Computed values

ABC-type thermal Ru ALD on Ru(10-15) (A = Ru(C6H6)(chd), B = O3, C = H2), doses: 10 Pa for 2 s then 100 Pa for 10 s then 100 Pa for 10 s, with 5 s purges, chd: 1,3-cyclohexadiene by a mean-field microkinetic model on RPBE//rev-vdW-DF2 (worse than guessing on published processes) (remark: this model missed its lab check; every site acts as a step edge in the model; the precursor already loosens a ligand as it lands; the model has no sink for the precursor's carbon, so any that stays limits growth; etching; that may be false, as this functional puts deposition too far uphill; the outcome rests on a by-product's vapour pressure, which is very unsure; etching may be this functional's error) => net growth per cycle (GPC) of Ru at 400 °C -22000 atoms/nm²